Compound & Case & Theory & Remark & Result \\
\hline
amorphous InGaZnO4 of low density (4.75 g/cm³) & In atom (with a share of the trapped electrons; neighbours O at 2.12, 2.18 and 2.30 Å; nearest metal Ga at 3.04 Å; 1.62 Å from the defect) at an O vacancy (charge 0; the missing O was bonded to 3 In and 1 Ga; nearest metals In at 1.6 Å, In at 2.2 Å, In at 2.5 Å, Ga at 2.6 Å and Zn at 3.4 Å) & HSE06 ΔSCF on r2SCAN geometries & not checked against measurements; a learned potential made the glass & ΔEB(In 3d) with respect to the pristine-film In average -0.64 eV \\
amorphous In-Ga-Zn-O (In:Ga:Zn = 4:1:1) & In atom (neighbours O at 2.16, 2.18, 2.32, 2.33 and 2.38 Å; H at 1.75 Å; nearest metal In at 3.20 Å; 1.75 Å from the defect) at interstitial H (charge -1; as H on metal; nearest metals In at 1.7 Å, In at 2.1 Å, In at 3.1 Å, Ga at 3.2 Å and Ga at 3.4 Å) & r2SCAN ΔSCF & not checked against measurements; a learned potential made the glass; usually not the lowest form at this charge; without the cell's charged background, about 0.2 eV higher per unit of positive charge & ΔEB(In 3d) with respect to the pristine-film In average 0.04 eV \\
amorphous In-Ga-Zn-O (In:Ga:Zn = 1:3:2) & random atom, pristine & r2SCAN ΔSCF & not checked against measurements; a learned potential made the glass & In 3d chemical shift with respect to the average In 3d binding energy in the defect-free film, highest of 12 sites 0.14 eV; intersite spread in the chemical shift of the In 3d photoelectron binding energy (1σ, 12 sites) 0.23 eV; site-averaged In 3d CLS in 5-fold oxygen coordination (6 sites, site BE minus mean In BE in the defect-free film) -0.13 eV; site-averaged In 3d CLS in 6-fold oxygen coordination (5 sites, site BE minus mean In BE in the defect-free film) -0.29 eV; O 1s core-level shift (CLS) averaged over 48 sites and referenced to the mean O binding energy in the defect-free film 0.00 eV; ΔBE(O 1s) relative to the O mean in the defect-free film (min of 48 sites) -0.83 eV \\
amorphous In-Ga-Zn-O (In:Ga:Zn = 3:1:2) & In atom (neighbours O at 2.12, 2.23, 2.25, 2.25 and 2.32 Å; H at 1.78 Å; nearest metal Zn at 3.06 Å; 1.78 Å from the defect) at interstitial H (charge -1; as H on metal; nearest metals In at 1.8 Å, In at 2.0 Å, In at 2.8 Å, In at 3.0 Å and In at 3.4 Å) & r2SCAN ΔSCF & not checked against measurements; a learned potential made the glass; usually not the lowest form at this charge; includes a lasting rearrangement of the glass; without the cell's charged background, about 0.2 eV higher per unit of positive charge & ΔEB(In 3d) with respect to the pristine-film In average -0.15 eV \\